Computed values

[r2SCAN+rVV10] hexagonal La(0001)/α-Ta(110): work of separation = 2.84 J/m², shortest distance across = 2.92 Å, contact potential = -1.59 eV
[r2SCAN+rVV10] tetragonal SrHBr(001)/monoclinic Li3TaO4(001): work of separation = 0.389 J/m², shortest distance across = 2.69 Å, interface dipole = 0.910 eV
[r2SCAN+rVV10 with HSE06 band edges] Rh(001) on Y2O3(110) (bixbyite structure): electron barrier = 2.59 eV
[r2SCAN+rVV10] tetragonal AgTaF6(110)/cubic Si(110): work of separation = 1.23 J/m², shortest distance across = 1.73 Å, interface dipole = 0.303 eV
[r2SCAN+rVV10] cubic SrS(100)/pyrochlore La2Zr2O7(110): work of separation = 0.484 J/m², shortest distance across = 2.40 Å, interface dipole = -0.0879 eV
[HSE06] chalcopyrite magnesium germanium arsenide: complexity factor of the holes in HSE06 = 0.9, hole mass in HSE06, in the lightest direction = 0.21 mₑ, hole mass in HSE06, in the heaviest direction = 0.48 mₑ, least vertical distance from the holes' band to the next, near its edge, in HSE06 = 0.13 eV, assured complexity factor of the holes in HSE06 = 0.9, assured density-of-states mass of the holes in HSE06 = 0.31 mₑ
[r2SCAN+rVV10 with HSE06 band edges] tetragonal ZrO2(100) covered by orthorhombic BaZnF4(010): valence offset (film less substrate) = -2.28 eV, conduction offset (film less substrate) = -0.808 eV
[r2SCAN+rVV10 with HSE06 band edges] P4/nmm TmOI(001) on I-42d CuGaS2(110) (remark: 4f levels left out): valence offset (film less substrate) = -0.622 eV, conduction offset (film less substrate) = 1.21 eV
[r2SCAN+rVV10 with HSE06 band edges] rhombohedral BaSiF6(10-10) covered by cubic NaF(100): valence offset (film less substrate) = 1.09 eV, conduction offset (film less substrate) = -0.394 eV
[r2SCAN] epsilon-Ti2N (space group P42/mnm): net magnetic moment = 0.00 μB/atom
[r2SCAN+rVV10] P-6m2 WN(10-10) on P31c Ge3N4(10-10) (remark: this method failed a lab check: work of separation): work of separation = 1.86 J/m²
[r2SCAN+rVV10] cubic NiAl(110)/cubic GaP(110): shortest distance across = 2.22 Å, interface dipole = 0.299 eV
[r2SCAN+rVV10] GeI2/SnSe2 heterobilayer: binding energy = 11.2 meV/Å², spacing = 3.62 Å, interface dipole = -0.0847 eV
[r2SCAN+rVV10] trigonal MgCl2(0001)/cubic CsHgF3(100): work of separation = 0.265 J/m², shortest distance across = 2.91 Å, interface dipole = -0.476 eV
[r2SCAN+rVV10 with HSE06 band edges] hexagonal TiSe(10-10)/cubic antiperovskite K3AuO(110) stack (remark: this method failed a lab check: a barrier's change between two metals on one substrate): electron barrier = 0.856 eV, hole barrier = 0.552 eV
[r2SCAN+rVV10 with HSE06 band edges] fcc Pt(100)/tetragonal AgTaF6(001) stack, lattice match 3 (remark: this method failed a lab check: a barrier's change between two metals on one substrate): electron barrier = 3.20 eV, hole barrier = 2.00 eV